crystal & symmetry & case & method & density of states within about 0.2 eV of the Fermi level [states/eV per atom] \\
\hline
V$_6$PtPd & P4/mmm, No. 123 & - & r²SCAN & 1.194 \\
Au$_4$SnSb & R3, No. 146 & at 8 GPa & r²SCAN & 0.334 \\